compound  symmetry  case  method  remark  result
Zn3MgSe4  P-43m  vanadium-on-Zn substitution, atomically ordered alloy  DD-RSH-CAM  this method missed its lab check on levels  zero-phonon line for electron capture in charge state +1 1.86 eV; reorganisation energy λ for electron capture by a centre of charge +1 0.53 eV; mean phonon energy of the q → q − 1 electron-capture transition with q = +1 26 meV; lower-bound estimate of the Huang–Rhys parameter S for electron trapping in charge state +1 20.4; classical activation energy for non-radiative electron capture by a centre of charge +1 0.83 eV; vertical emission energy for radiative electron capture by the +1 state 1.33 eV
Al7BN8  Cm  K_{B} defect, atomically ordered alloy  DD-RSH-CAM  not converged with the cell's size  zero-phonon line for electron capture in charge state -1 3.83 eV; reorganisation energy λ for electron capture by a centre of charge -1 0.99 eV; mean phonon energy of the q → q − 1 electron-capture transition with q = -1 80 meV; lower-bound estimate of the Huang–Rhys parameter S for electron trapping in charge state -1 12.4; classical activation energy for non-radiative electron capture by a centre of charge -1 2.05 eV; vertical emission energy for radiative electron capture by the -1 state 2.84 eV
Cu2O  Pn-3m  vanadium (V, which isn't a vacancy) on Cu's site  r2SCAN with HSE06 band edges  a charge may not be stable; this method missed its lab check on levels  zero-phonon line (ZPL) for hole capture at q = 0 1.33 eV; reorganization energy for hole capture by the q = 0 defect 0.12 eV; average phonon energy for hole capture in charge state 0 47 meV; ΔE_b (classical, nonradiative hole capture, q = 0) 3.17 eV; emission bandwidth at 300 K for hole capture by a center of charge 0 0.20 eV
ferroelectric lithium niobate  R3c  Gd_{Nb} defect  r2SCAN with HSE06 band edges  -  zero-phonon line for electron capture in charge state +2 3.42 eV
AlGa7As8  F-43m  Ta_{Al} defect, atomically ordered alloy  hybrid DFT (HSE06)  -  zero-phonon line for electron capture in charge state +1 0.86 eV; reorganisation energy λ for electron capture by a centre of charge +1 0.09 eV; vertical emission energy for radiative electron capture by the +1 state 0.78 eV; luminescence band width at 300 K for capture of an electron by the defect with charge +1 0.16 eV
zinc-blende CdS  F-43m  vanadium (V, which isn't a vacancy) on Cd's site  DD-RSH-CAM  this method missed its lab check on levels  zero-phonon line (ZPL) for hole capture at q = 0 1.91 eV; reorganization energy for hole capture by the q = 0 defect 0.68 eV; average phonon energy for hole capture in charge state 0 34 meV; Huang–Rhys factor (lower bound) for hole capture in the 0 charge state 19.6; ΔE_b (classical, nonradiative hole capture, q = 0) 0.56 eV; photoluminescence peak energy for radiative recombination of a valence-band hole with the defect in charge state 0 1.23 eV
Al2SbAs  P-4m2  Ru on Al's site, an ordered alloy  DD-RSH-CAM  -  zero-phonon line (ZPL) for hole capture at q = -1 1.06 eV; reorganization energy for hole capture by the q = -1 defect 0.24 eV; average phonon energy for hole capture in charge state -1 24 meV; Huang–Rhys factor (lower bound) for hole capture in the -1 charge state 9.8; ΔE_b (classical, nonradiative hole capture, q = -1) 0.71 eV; photoluminescence peak energy for radiative recombination of a valence-band hole with the defect in charge state -1 0.82 eV
Si2CN4  Aea2  interstitial Ru  DD-RSH-CAM  a lower state may be missing; this method missed its lab check on levels  zero-phonon line (ZPL) for hole capture at q = 0 4.10 eV; reorganization energy for hole capture by the q = 0 defect 1.68 eV; average phonon energy for hole capture in charge state 0 73 meV; Huang–Rhys factor (lower bound) for hole capture in the 0 charge state 22.9; ΔE_b (classical, nonradiative hole capture, q = 0) 0.88 eV; photoluminescence peak energy for radiative recombination of a valence-band hole with the defect in charge state 0 2.42 eV